With HSE06 ΔSCF, we obtain for an O atom (bonded to 2 Si at 1.62 to 1.66 Å with an angle of 118°; 5.2 Å from the defect's centre; 1.2 Å into the amorphous SiO2 from the interface) at an O vacancy (charge -1; spin moment 1 μB; 2.5 Å into the monoclinic HfO2 from the interface) in a stack of m-HfO2(001) on a-SiO2 (remark: atoms' shifts narrowly missed their lab check; one small model of the interface; the mean of any spin-split line) a core-level O 1s binding-energy shift (relative to the same atom without the defect) of -0.27 eV.
Calculations on the gas-phase reaction MoCl5(NCMe) → MoCl5 + MeCN (NCMe: acetonitrile) with a collision-limit estimate on ωB97M-V//PBE0-D3(BJ) (remark: not checked against measurements) yield a log10 of an upper bound on the high-pressure rate constant in s⁻¹ (200 °C) of 10.9 and a log10 of an upper bound on the high-pressure rate constant in s⁻¹ (300 °C) of 12.0.
Calculations on the product complex of the gas-phase ligand exchange Hf(N(CH3)2)4 + Si2H6 → HfH(N(CH3)2)3 + CH3N(CH3)SiH2SiH3 (S = 0) with r²SCAN-D4//ωB97X-D3(BJ) (remark: not checked against measurements) yield an enthalpy at 298 K relative to the separated reactants of 3.4 kJ/mol.
With hybrid DFT (HSE06), we obtain for a nearest-neighbor Y(Zr)–C(O) pair in ordered Hf0.5Zr0.5O2 (space group Pc) (polar orthorhombic phase, Hf and Zr in alternate (001) planes, charge +2, spin 1/2, on the O site with 2 Hf and 2 Zr at a mean 2.19 Å, about C1 symmetry, nucleus: Hf with 7 O at 2.03 to 2.27 Å, 3.23 Å from the atom with the most spin) (remark: the isotropic part lacks core polarization) a principal ¹⁷⁷Hf hyperfine value (smallest in size) of 27.7 MHz, a principal ¹⁷⁷Hf hyperfine value (middle in size) of 28.2 MHz and a principal ¹⁷⁷Hf hyperfine value (largest in size) of 33.6 MHz.
With DFT (r2SCAN), we obtain for the point defect Ge(Zn) in ZnTe (charge-state-specific ground-state geometry) (remark: not checked against measurements) an isotropic principal value of the elastic dipole (positive if it expands the crystal) (charge +1, Fermi level at the valence band top) of 4.7 eV.
Calculations on Ag on Mo's site in free-standing monolayer 2H-MoSe2 with r²SCAN+rVV10 (remark: such values missed their lab check) yield a transition level above valence band (-1/-2) of 1.99 eV, a transition level below conduction band (-1/-2) of -0.42 eV and a transition level relative to the vacuum level (-1/-2) of -3.59 eV.
Calculations on the reaction Si-O + NH3 → Si-NH2 + H-O of one molecule with one Si-O bond in amorphous SiOₓ with x = 1.5 (modelled as Si44O66) (mean over 3 typical bonds) with r²SCAN on r²SCAN+rVV10 geometries (remark: barely checked against measurements; the glass is a bond-switching model; probably about 0.2 eV too low, to judge by coupled cluster on molecules) yield a transition-state energy (relative to the free gas and the empty glass) of 2.09 eV.
Calculations on an O atom (bonded to 4 Zn; 3.76 Å from the defect) at an O vacancy holding two H (charge +2; as one H on metal and a hydroxyl; the missing O was bonded to 4 Zn; nearest metals Zn at 1.9 Å, Zn at 2.0 Å, Zn at 2.2 Å, Zn at 2.4 Å and Zn at 2.7 Å) in amorphous In-Zn oxide (In:Zn = 1:5) with DFT (r2SCAN) (remark: such values missed their lab check; a learned potential made the glass) yield a quadrupole coupling C_Q of ¹⁷O of -2.41 MHz and a field-gradient asymmetry η of 0.77.
With r²SCAN ΔSCF, we obtain for Hf on Si's site next to P on Si's site in beta-Si3N4 (space group P63/m) (charge -1, atom: P with 3 N at 1.62 to 1.71 Å and 2 Si at 2.47 Å, part of the defect) (remark: such values missed their lab check, which had only other elements) a core-level P 2p binding-energy shift (relative to P on Si's site at charge +1) of -3.76 eV, an initial-state part of the P 2p shift (relative to P on Si's site at charge +1) of -3.54 eV and a final-state (screening) part of the P 2p shift (relative to P on Si's site at charge +1) of -0.22 eV.
Calculations on Au on Zn's site in zinc-blende ZnS (space group F-43m) (net spin 1 μB at charge 0 and 0 μB at charge -1) with DFT (r2SCAN) (remark: such values missed their lab check) yield a relaxation energy (charge 0, from the geometry of charge -1) of 0.23 eV, a Huang Rhys factor (charge 0, from the geometry of charge -1) of 22, an effective phonon energy (charge 0, along the 0/-1 configuration coordinate) of 7 meV, a relaxation energy (charge -1, from the geometry of charge 0) of 0.26 eV, a Huang Rhys factor (charge -1, from the geometry of charge 0) of 25 and an effective phonon energy (charge -1, along the 0/-1 configuration coordinate) of 8 meV.
Calculations on the point defect Au(Al) in AlN (charge +1, spin 3/2, about C3v symmetry, nucleus: N with 3 Al at 1.89 to 1.90 Å and 1 Au at 2.12 Å, 2.12 Å from the atom with the most spin) with PBEsol on HSE06 geometries yield an isotropic ¹⁴N hyperfine coupling a of 4.52 MHz, an axial ¹⁴N hyperfine coupling b (A∥ = a + 2b) of 4.43 MHz, a quadrupole coupling eQVzz/h of ¹⁴N of 3.48 MHz and a net spin on the atom (in its Voronoi cell) of 0.373 electrons.
Calculations on γ-InSe in space group R3m with N on 6.25% of its Se sites, N(N) = 1.1×10²¹ cm⁻³ (bulk layered crystal, ordered array of neutral dopants, site bonded to 3 In in the upper half of its layer (along z), undoped r2SCAN+rVV10 lattice, site symmetry 3m, no SOC) with r²SCAN on r²SCAN+rVV10 geometries (remark: not checked against measurements; another form is close in energy, and other methods may prefer it; its carriers are neither clearly free nor bound) yield a shift on doping of the lowest level into which the conduction band edge splits (majority spin) of -0.221 eV, a spectral weight of the lowest level into which the conduction band edge splits (majority spin) of 84 %, a shift on doping of the second-lowest level into which the conduction band edge splits (majority spin) of 0.609 eV and a spectral weight of the second-lowest level into which the conduction band edge splits (majority spin) of 9 %.